crystal; space group; theory; remark; energy of mixing from Bi2P2Te3 and Bi2P2S3 in the R-3m structure [meV/atom]
ordered Bi₂P₂Te₀.₅S₂.₅; P2/m, no. 10; r2SCAN meta-GGA; doubtful: it includes the strain energy of another functional's geometry; -16.98